Simulation summary

At the r²SCAN+rVV10 level, a full inhibitor layer of FC6H4NH2 (bound by FC6H4NH2 + OH* → C6H5NF* + H2O) on amorphous HfO₂ with 6.7 OH per 100 Å² of surface (3.3 molecules per nm² in a 1.19 nm² surface cell) (remark: this method missed its lab check on layers' densities and losses; one patch of a glass that a learned potential made) shows a mean reaction energy, ΔE_rxn, per molecule of 0.17 eV.

According to transition-state theory on r²SCAN+rVV10, the reaction [C6H13S]* + MoO2Cl2 → Cl* + [C6H13S]MoO2Cl* at a full inhibitor layer of hexanethiol (bound by HexSH → C6H13S* + ½ H2; 5.9 per nm²), less one molecule per cell, on clean Mo(110) surface (surface cell area 1.54 nm², p = 10 Pa) (remark: not checked against measurements; from a constrained structure, not a true saddle; other bonds change too; the adsorbed precursor is ionized, so this holds only at about one per cell; the reference layer relaxed to a lower form; the top may be a constrained point on the way into the layer; with estimated vibrations) has a log10 of the net rate per site in s⁻¹ at 250 °C, for this reaction in the absence of competing ones of -3.3, a log10 of the net rate per site in s⁻¹ at 400 °C, for this reaction in the absence of competing ones of -2.7 and a log10 of the net rate per site in s⁻¹ at 550 °C, for this reaction in the absence of competing ones of -2.2.

According to transition-state theory on rev-vdW-DF2//r²SCAN+rVV10, bis(acetylacetonato)dicarbonylruthenium adsorbed on O-terminated TiN(111) with 1 ML O on the sites of the next N layer and H on 1/3 of the O atoms (1.62 nm² supercell) (remark: not checked against measurements) has a log10 of the rate constant for non-dissociative desorption in s⁻¹ at 150 °C of 12.3.

According to transition-state theory on optB88-vdW//r²SCAN+rVV10, triethylaluminium adsorbed on a full inhibitor layer of butanethiol (bound by BuSH → C4H9S* + ½ H2; 6.1 per nm²) on clean Cu(111) surface (1.48 nm² supercell) (remark: not checked against measurements; with estimated vibrations) has a log10 of the rate constant for non-dissociative desorption in s⁻¹ at 150 °C of 10.7, a log10 of the rate constant for non-dissociative desorption in s⁻¹ at 250 °C of 12.0 and a log10 of the rate constant for non-dissociative desorption in s⁻¹ at 350 °C of 12.9.

At the transition-state theory on r²SCAN+rVV10 level, MoCl5 adsorbed on a full inhibitor layer of phenol (bound by phenol + OH* → C6H5O* + H2O; 4.1 per nm²) on amorphous SiO₂ with 4.1 OH per 100 Å² of surface (surface cell area 1.45 nm², p = 10 Pa) (remark: not checked against measurements; one patch of a glass that a learned potential made; the slab has a lower form; with estimated vibrations) shows a log10(equilibrium coverage) of the molecularly adsorbed species at 400 °C, as a fraction of sites and with reactions neglected of -8.4.

According to r²SCAN+rVV10, tricarbonyl(trimethylenemethane)ruthenium adsorbed on a full inhibitor layer of butanal (bound by butanal → C4H7O* + ½ H2; 6.1 per nm²) on bare Co(0001) (1.47 nm² cell) has a d_min(O_molecule–H_inhibitor) of 2.54 Å, a precursor Ru height above the top non-hydrogen atom of the undisturbed layer of 3.7 Å and a net charge of the adsorbed molecule by Bader charge analysis of -0.02 e.

At the transition-state theory on HSE06-D3(BJ)//r²SCAN+rVV10 level, the reaction C6H11O* + H2 → C6H12O + H* at a full inhibitor layer of 3-hexyne (bound by hexyne + H* → C6H11*; 2.7 per nm²) on amorphous WO₃ slab with a surface OH density of 4.1 per nm², modeling the native oxide on tungsten (surface cell area 1.46 nm², p = 10 Pa) (remark: r2SCAN+rVV10 missed its lab check on layers' densities and losses; one patch of a glass that a learned potential made) shows an Arrhenius activation energy for reaction from the adsorbed state (250 °C) of 2.24 eV, a log10[k(250 °C)/s⁻¹] for the adsorbed precursor state reacting of -10.5, a log10(k_−1/s⁻¹) for the reverse step at 250 °C of -0.7 and a base-10 logarithm of the reactive sticking coefficient, 250 °C of -24.4.

According to transition-state theory on optB88-vdW//r²SCAN+rVV10, the reaction Ru(PhEt)(Et-chd·H)* + H2 → RuH(PhEt)(Et-chd·H)* + H* (with that H on an atom that held the fragment) on O-Ru(PhEt)(Et-chd·H)* on a-TiO₂ (4.1 OH per nm²), formed by reaction of Ru(PhEt)(Et-chd) with O-H* (surface cell area 1.46 nm², p = 10 Pa) (remark: not checked against measurements; a lower path may exist; a product has no bond to the surface, and might desorb; one patch of a glass that a learned potential made; other bonds change too; the precursor's own reaction is doubtful; with estimated vibrations) has a log10(k_−1/s⁻¹) for the reverse step at 250 °C of 2.7.

At the transition-state theory on r²SCAN+rVV10 (no better than guessing on published processes) level, the initial uptake of MoF6 with no inhibitor on bare CoSi2(111), ending in a Si-Co-Si trilayer versus amorphous Si3N4 with 4.3 NH2 and 4.3 NH per nm² (partial pressure of the precursor: 10 Pa) (remark: this method missed its lab check on sticking probabilities; first steps on ideal surfaces, not a film's selectivity; one patch of a glass that a learned potential made; the slab has a lower form; this approach missed its lab check on selectivity; uptake on CoSi2(111) may be too high) shows a log10 of the uptake rate on CoSi₂(111) over that on Si₃N₄ at 250 °C of 0.2, a log10 of the uptake rate on CoSi₂(111) over that on Si₃N₄ at 400 °C of 1.0 and a log10 of the uptake rate on CoSi₂(111) over that on Si₃N₄ at 550 °C of 1.7.

According to r²SCAN+rVV10, the reaction C2F3O* + H2O → C2HF3O + OH* at a full inhibitor layer of CF3COOH (bound by CF3COOH → C2OF3* + O* + ½ H2; 3.4 per nm²) on clean W(110) surface (1.48 nm² supercell) has a Bader charge of the reacting C atom at the transition state of -0.23 e and a Bader charge of the reacting H atom at the transition state of 0.49 e.

At the transition-state theory on rev-vdW-DF2//r²SCAN+rVV10 level, the reaction N-H* + Ru(EtCp)2 → N-Ru(EtCp)* + EtCpH (Ru(EtCp)2 = bis(ethylcyclopentadienyl)ruthenium) at a full inhibitor layer of phenol (bound by phenol → C6H5O* + H*; 1.7 per nm²) on a-Si₃N₄ surface bearing 4.3 NH₂ groups and 4.3 NH groups per nm² (surface cell area 1.16 nm², p = 10 Pa) (remark: not checked against measurements; its edge-sharing tetrahedra may be unusually reactive; one patch of a glass that a learned potential made; the slab has a lower form; with estimated vibrations) shows a log10 of the net rate per site in s⁻¹ at 150 °C, for this reaction in the absence of competing ones of -21.5, a log10 of the net rate per site in s⁻¹ at 250 °C, for this reaction in the absence of competing ones of -17.7 and a log10 of the net rate per site in s⁻¹ at 350 °C, for this reaction in the absence of competing ones of -15.0.

At the optB88-vdW//r²SCAN+rVV10 level, the reaction Mo(NMe2)3* + H2 → MoH(NMe2)2* + HNMe2 (with further changes of bonds) on hydroxylated monoclinic ZrO2(-111), with 4.5 bridging OH per nm², carrying the product of O-H* + Mo(NMe2)4 → O-Mo(NMe2)3* + HNMe2 (1.33 nm² supercell) (remark: not checked against measurements; a barrierless path may exist; the precursor's own reaction is doubtful) shows a transition-state energy referenced to the reactants at infinite separation of 0.85 eV.

At the transition-state theory on r²SCAN+rVV10 level, HfCl4 adsorbed on a full inhibitor layer of (dimethylamino)trimethylsilane (bound by SiMe3(NMe2) → SiC4H12N* + CH3*; 1.1 per nm²) on bare W-terminated (0001) WC (surface cell area 0.88 nm², p = 10 Pa) (remark: not checked against measurements; with estimated vibrations) shows a log10(equilibrium coverage) of the molecularly adsorbed species at 250 °C, as a fraction of sites and with reactions neglected of 0.0.

According to RPBE//r²SCAN+rVV10, the reaction Ru(CO)3(tmm·H)* + H2 → RuH(CO)3(tmm·H)* + H* (with that H on an atom that held the fragment) on disordered RuO2 layer on Ru(0001), with 3.8 OH per nm² (a model of ruthenium's native oxide), carrying the product of O-H* + Ru(tmm)(CO)3 → O-Ru(CO)3(tmm·H)* (1.57 nm² supercell) (remark: not checked against measurements; its electronic state is in doubt; one patch of a glass that a learned potential made; the reference surface relaxed to a lower form) has an activation barrier relative to the adsorbed state of 1.59 eV, a transition-state energy referenced to the reactants at infinite separation of 1.72 eV and a ΔE_r for forming the adsorbed products from the non-interacting reactants of 0.74 eV.

According to transition-state theory on rev-vdW-DF2//r²SCAN+rVV10, the reaction Hf(NMe2)4 → C8H23HfN4* + H* (by C-H scission; Hf(NMe2)4 = tetrakis(dimethylamido)hafnium) at a full inhibitor layer of 3-hexyne (bound by hexyne → C6H9* + H*; 2.6 per nm²) on clean C54-TiSi₂(001) (surface cell area 1.57 nm², p = 10 Pa) (remark: not checked against measurements; a product has no bond to the surface, and might desorb; assumes that the H is carried off; the slab has a lower form; with estimated vibrations) has a log10 of the net rate per site in s⁻¹ at 150 °C, for this reaction in the absence of competing ones of -19.1, a log10 of the net rate per site in s⁻¹ at 250 °C, for this reaction in the absence of competing ones of -16.9 and a log10 of the net rate per site in s⁻¹ at 350 °C, for this reaction in the absence of competing ones of -15.3.

According to ωB97M-V//r²SCAN+rVV10, tetrakis(tert-butoxo)hafnium adsorbed on amorphous Al₂O₃ slab terminated by 7.2 F per nm² (2.22 nm² supercell) (remark: not checked against measurements; includes a rearrangement of the surface; one patch of a glass that a learned potential made; the slab has a lower form) has an energy change on adsorption of the intact molecule (negative if bound) of -2.97 eV.